{"formula": "Ba₂ScTaS₆", "sg": "P2₁/c", "xc": "r²SCAN", "n-type DOS effective mass [m_e]": 1.3, "N_C (300 K) [cm⁻³]": 3.5e+19, "CB1–CB2 separation [eV]": 0.00, "hole eff. mass [m_e]": 1.7, "m_h* (DOS) [m_e]": 4.5, "N_v at 300 K [cm⁻³]": 2.4e+20}
{"formula": "Lu₂CCl₂", "sg": "R3̄m", "xc": "r2SCAN+rVV10", "n-type DOS effective mass [m_e]": 2.8, "N_C (300 K) [cm⁻³]": 1.2e+20, "CB1–CB2 separation [eV]": 3.44, "hole eff. mass [m_e]": 2.4, "m_h* (DOS) [m_e]": 4.8, "N_v at 300 K [cm⁻³]": 2.7e+20}
{"formula": "rhodium(III) sulfide (Rh₂S₃)", "sg": "R3̄c", "xc": "r²SCAN", "n-type DOS effective mass [m_e]": 3.7, "N_C (300 K) [cm⁻³]": 1.8e+20, "CB1–CB2 separation [eV]": 0.17, "hole eff. mass [m_e]": 1.0, "m_h* (DOS) [m_e]": 1.4, "N_v at 300 K [cm⁻³]": 3.9e+19}
{"formula": "BaHfF6", "sg": "Fm-3m", "xc": "r²SCAN", "n-type DOS effective mass [m_e]": 0.67, "N_C (300 K) [cm⁻³]": 1.4e+19, "CB1–CB2 separation [eV]": 0.56, "hole eff. mass [m_e]": 14, "m_h* (DOS) [m_e]": 36, "N_v at 300 K [cm⁻³]": 5.3e+21}
{"formula": "vanadium(IV) sulfate (V(SO₄)₂)", "sg": "P1", "xc": "r2SCAN+U", "n-type DOS effective mass [m_e]": 5.0, "N_C (300 K) [cm⁻³]": 2.8e+20, "energy distance to the next-lowest conduction band with the same spin orientation [eV]": 0.02, "energy separation to the opposite-spin conduction band minimum [eV]": 0.91, "hole eff. mass [m_e]": 38, "m_h* (DOS) [m_e]": 9.8}
{"formula": "CaNbF₆", "sg": "C2", "xc": "r²SCAN", "n-type DOS effective mass [m_e]": 18, "N_C (300 K) [cm⁻³]": 2e+21, "energy distance to the next-lowest conduction band with the same spin orientation [eV]": 0.00, "energy separation to the opposite-spin conduction band minimum [eV]": 0.45, "hole eff. mass [m_e]": 26, "m_h* (DOS) [m_e]": 11}
{"formula": "Cs₂SnS₃", "sg": "C2/m", "xc": "r2SCAN+rVV10", "n-type DOS effective mass [m_e]": 0.52, "N_C (300 K) [cm⁻³]": 9.4e+18, "CB1–CB2 separation [eV]": 0.17, "hole eff. mass [m_e]": 2.5, "m_h* (DOS) [m_e]": 2.8, "N_v at 300 K [cm⁻³]": 1.2e+20}
{"formula": "KLuGe₂O₆", "sg": "C2/c", "xc": "r²SCAN", "n-type DOS effective mass [m_e]": 0.44, "N_C (300 K) [cm⁻³]": 7.4e+18, "CB1–CB2 separation [eV]": 1.63, "hole eff. mass [m_e]": 3.7, "m_h* (DOS) [m_e]": 3.3, "N_v at 300 K [cm⁻³]": 1.5e+20}
{"formula": "TlPd(SO4)2", "sg": "P-1", "xc": "r²SCAN", "n-type DOS effective mass [m_e]": 14, "N_C (300 K) [cm⁻³]": 1.3e+21, "energy distance to the next-lowest conduction band with the same spin orientation [eV]": 0.15, "hole eff. mass [m_e]": 9.7, "m_h* (DOS) [m_e]": 7.6, "N_v at 300 K [cm⁻³]": 5.3e+20}
{"formula": "gadolinium zirconate (Gd₂Zr₂O₇)", "sg": "C2/m", "xc": "r²SCAN", "n-type DOS effective mass [m_e]": 0.59, "N_C (300 K) [cm⁻³]": 1.1e+19, "energy distance to the next-lowest conduction band with the same spin orientation [eV]": 0.45, "hole eff. mass [m_e]": 2.6, "m_h* (DOS) [m_e]": 4.2, "N_v at 300 K [cm⁻³]": 2.2e+20}
{"formula": "Rb2PdCl3F", "sg": "Amm2", "xc": "r2SCAN+rVV10", "n-type DOS effective mass [m_e]": 2.0, "N_C (300 K) [cm⁻³]": 6.9e+19, "CB1–CB2 separation [eV]": 3.80, "hole eff. mass [m_e]": 3.7, "m_h* (DOS) [m_e]": 11, "N_v at 300 K [cm⁻³]": 9e+20}
{"formula": "Tl₂MnFeCl₆", "sg": "C2/m", "xc": "r2SCAN+U+rVV10", "n-type DOS effective mass [m_e]": 0.63, "N_C (300 K) [cm⁻³]": 1.2e+19, "energy distance to the next-lowest conduction band with the same spin orientation [eV]": 0.57, "energy separation to the opposite-spin conduction band minimum [eV]": 0.95, "hole eff. mass [m_e]": 5.5, "m_h* (DOS) [m_e]": 6.2}